Calculated properties

transition-state theory on rev-vdW-DF2//r2SCAN+rVV10 run on α-cristobalite SiO2(101) at a single-silanol coverage of 4.9 groups/nm², etch step (*O)3SiCl + HF(g) → (*O)3SiF + HCl(g) (HF replacing Cl), periodic slab with a lateral area of 1.63 nm² (remark: r2SCAN+rVV10 missed its lab check on barriers; a higher saddle may lie on the way) finished: log10 of the rate of crossing the barrier in s⁻¹ (from the gas at 1 Torr, per free site, 25 °C) = -15.6, log10 of the rate of crossing the barrier in s⁻¹ (from the gas at 1 Torr, per free site, 250 °C) = -7.8, log10 of the rate of crossing the barrier in s⁻¹ (from the gas at 1 Torr, per free site, 600 °C) = -3.5, log10 of the rate constant of crossing the barrier in s⁻¹ (from the adsorbed state, 25 °C) = -15.5, log10 of the rate constant of crossing the barrier in s⁻¹ (from the adsorbed state, 250 °C) = -3.3, log10 of the rate constant of crossing the barrier in s⁻¹ (from the adsorbed state, 600 °C) = 3.2
optB88-vdW//rev-vdW-DF2 run on elementary step CH3CH2CHC* + * → CH2CH2CHC* + H* on Rh(211) (remark: the same calculation in rev-vdW-DF2 missed its lab check) finished: activation barrier from the adsorbed reactant = 0.65 eV
ωB97M-V//ωB97X-D3(BJ) run on O atom loss from gas-phase RuO2H2⁻ to give Ru(O)H2⁻ (remark: not checked against measurements; unsure, as CCSD(T) disagrees) finished: dissociation energy at 0 K = 5.49 eV
r2SCAN+rVV10 run on bare Mo(110), MoO2Cl2 adsorbed on a full inhibitor layer of aniline (bound by aniline → C6H6N* + ½ H2; 2.6 per nm²), 1.54 nm² cell (remark: the adsorbed precursor is ionized, so this holds only at about one per cell) finished: shortest distance from the molecule's O to an inhibitor's H = 1.97 Å, height of the precursor's Mo above the undisturbed layer's top heavy atom = 2.9 Å, net Bader charge of the adsorbed molecule = -0.64 e
one-shot HSE06 on r2SCAN+rVV10 orbitals and geometries run on a free-standing (010) film of 6 cation layers cut from polar orthorhombic (Pca21) HfO2, polar axis c, at +1.5% biaxial strain, bare (remark: not checked against measurements) finished: energy of the equally strained crystal that it was cut from relative to the bulk monoclinic (P21/c) phase without strain = 88.2 meV per cation
optB88-vdW//rev-vdW-DF2 run on the reaction CH3C(CH2)OH* → CH3C(CH)OH* + H* on Ru(10-11) (remark: the same calculation in rev-vdW-DF2 missed its lab check) finished: activation barrier from the adsorbed reactant = 0.36 eV, energy of the transition state relative to the gas-phase reactant = -1.30 eV
DFT (PBEsol) run on w-AlN with 25% B on the cation sublattice, ordered as complete columns parallel to c, fully relaxed Al36B12N48 supercell (remark: the same calculation in r2SCAN+rVV10 missed its lab check) finished: optical permittivity perpendicular to c = 4.74, optical permittivity along c = 4.93
r2SCAN meta-GGA run on ZB InP, carbon incorporated on the indium sublattice (C_{In}), neutral, off-center C, 1 unpaired electron finished: on-site force constant of C (softest direction) = 3.8 eV/Å², on-site force constant of C (intermediate direction) = 17.4 eV/Å², on-site force constant of C (stiffest direction) = 17.4 eV/Å²
scalar-relativistic r2SCAN run on an isolated pair of neutral Sr and La atoms, lowest electronic state found finished: highest occupied orbital energy (0.35 Å apart) = -4.54 eV, highest occupied orbital energy (0.4 Å apart) = -3.52 eV, highest occupied orbital energy (0.45 Å apart) = -3.47 eV, highest occupied orbital energy (0.5 Å apart) = -3.83 eV, highest occupied orbital energy (0.6 Å apart) = -3.13 eV, highest occupied orbital energy (0.7 Å apart) = -3.04 eV
DD-r2SCAN run on hexagonal La2O3 (space group P-3m1), Zn on La's site, net spin 3 μB at charge +2 and 2 μB at charge +1 (remark: the same atoms are lower as another defect; the spin is unsure; the host itself traps this carrier about as well) finished: transition level above valence band (+2/+1) = 1.06 eV, transition level below conduction band (+2/+1) = 4.97 eV
transition-state theory on ωB97M(2)//ωB97M-V run on gas-phase reaction In(OEt) → InH + MeCHO (remark: not checked against measurements; the saddle lies below the separated products) finished: log10 of the high-pressure rate constant in s⁻¹ (200 °C) = -1.6, log10 of the high-pressure rate constant in s⁻¹ (300 °C) = 1.1, log10 of the high-pressure rate constant in s⁻¹ (400 °C) = 3.0
rev-vdW-DF2//r2SCAN+rVV10 run on clean Cu(111), bis(ethylcyclopentadienyl)ruthenium adsorbed on a full inhibitor layer of butanethiol (bound by BuSH → C4H9S* + ½ H2; 6.1 per nm²), lateral cell area: 1.48 nm² (remark: not checked against measurements) finished: molecular adsorption energy (negative if bound) = -0.42 eV
rev-vdW-DF2 run on CHCC surface species on an Al3Ta(110) slab with aluminum termination finished: shortest bond from adsorbate C to surface Al = 1.98 Å, shortest bond from adsorbate C to surface Ta = 2.30 Å, longest C-C bond length within the adsorbate = 1.40 Å, C-H bond length within the adsorbate = 1.10 Å
rev-vdW-DF2 run on Pt(CH2CHCH2) adsorbate on Pt(111) finished: shortest bond from adsorbate Pt to surface Pt = 2.58 Å, shortest bond from adsorbate C to surface Pt = 2.10 Å, longest C-H bond length within the adsorbate = 1.10 Å, longest Pt-C bond length within the adsorbate = 2.18 Å, longest C-C bond length within the adsorbate = 1.48 Å
ωB97M-V//ωB97X-D3(BJ) run on gas-phase ion-pair dissociation e⁻ + TaCl5(NH3) → TaCl4(NH3)⁺ + Cl⁻ + e⁻ (remark: not checked against measurements) finished: thermochemical threshold energy at 0 K = 6.87 eV
PBEsol (partly with r2SCAN force constants) + T-matrix and Boltzmann transport run on diamond cubic Si (space group Fd-3m), B on Si's site, charge -1, no free-carrier scattering, 1e20 defects/cm³ (remark: the same calculation in r2SCAN missed its lab check on dopants that give free carriers) finished: mean phonon-defect scattering rate (1 THz) = 0.020 ns⁻¹, mean phonon-defect scattering rate (1.5 THz) = 0.11 ns⁻¹, mean phonon-defect scattering rate (2 THz) = 0.42 ns⁻¹, mean phonon-defect scattering rate (3 THz) = 6.0 ns⁻¹, mean phonon-defect scattering rate (4 THz) = 39 ns⁻¹, mean phonon-defect scattering rate (6 THz) = 99 ns⁻¹
r2SCAN meta-GGA run on an interstitial O2 molecule in amorphous InGaZnO4, at a site beside a void where it rests at charge 0 as a triplet O2 molecule, with O bonded to In at 2.63 Å, and O bonded to no metal, Fermi level at the conduction band minimum, against O2 gas (remark: a learned potential made the glass; not checked against measurements, and a related check on crystals missed; without dispersion; one site in one model) finished: formation energy (charge 0) = 0.21 eV, formation energy (charge -1) = 0.18 eV, formation energy (charge -2) = -0.14 eV
r2SCAN-D4//ωB97X-D3(BJ) run on gas-phase dissociative electron attachment e⁻ + Ru(EtCp)Me(CO) → Ru(EtCp)(CO) + CH3⁻ (remark: not checked against measurements) finished: thermochemical threshold energy at 0 K = 2.52 eV
HSE06 hybrid DFT run on SiO2 on polar 4H-SiC surfaces, added N atom (bonded to 3 C at 1.55 to 1.59 Å; 3.2 Å into the 4H-SiC from the interface at the Si face (0001) of 4H-SiC) at a C vacancy with 3 N in place of 3 Si beside it (charge +3; 3.7 Å into the 4H-SiC from the interface at the Si face (0001) of 4H-SiC) in a stack (remark: one small model of the interface; includes a wider rearrangement of the stack; atoms move off their sites) finished: intrinsic-atomic-orbital (IAO) charge of N (ground state) = -0.24 e
r2SCAN meta-GGA run on zinc-blende GaAs (space group F-43m, cubic), copper in an interstitial position (Cu_{i}), net charge +1 e (remark: rough, as an atom is too loosely held to be harmonic) finished: on-site force constant of Cu (softest direction) = 0.6 eV/Å², on-site force constant of Cu (intermediate direction) = 6.4 eV/Å², on-site force constant of Cu (stiffest direction) = 6.4 eV/Å²
CCSD(T)//ωB97X-D3(BJ) run on the gas-phase dissociative ionization e⁻ + SiCl2(OSiH3) → SiCl(OSiH3)⁺ + Cl + 2 e⁻ (remark: not checked against measurements) finished: thermochemical threshold energy at 0 K = 11.83 eV
r2SCAN meta-GGA run on Cu2Al3 (space group P-3m1), Al on Cu's site paired with one Cu vacancy (remark: this method missed its lab check on diffusion in compounds) finished: effective formation energy (stoichiometric crystal at 300 °C) = 1.59 eV
r2SCAN meta-GGA run on fluorine incorporated in place of oxygen in an amorphous In-Ga-O network (In-to-Ga ratio of 1 to 5), charge -1, as a fluoride ion, with two electrons trapped near it, with F bonded to Ga at 1.91 Å, Ga at 2.08 Å (remark: a learned potential made the glass; in a larger cell the conduction band may take its electrons) finished: highest harmonic wavenumber of the defect's atoms, with the host held = 430 cm-1, Bader charge of that F = -0.81 e
HSE06 (partly with r2SCAN force constants) + T-matrix and Boltzmann transport run on wurtzite AlN, nickel in an interstitial position (Ni_{i}), 1 × 10^20 defects per cm^3, each with charge +2 and 2 unpaired electrons, no scattering by free carriers, mean over crystal directions (remark: the same calculation in r2SCAN missed its lab check on dopants that give free carriers; the defect's scattering is probably a little low; leaves out scattering by the defect's spin or reorientation) finished: lattice thermal conductivity at 300 K (free paths limited by boundaries to 20 nm) = 26.7 W/(m K), lattice thermal conductivity at 300 K (free paths limited by boundaries to 100 nm) = 53.5 W/(m K), lattice thermal conductivity at 300 K (free paths limited by boundaries to 1000 nm) = 92.3 W/(m K)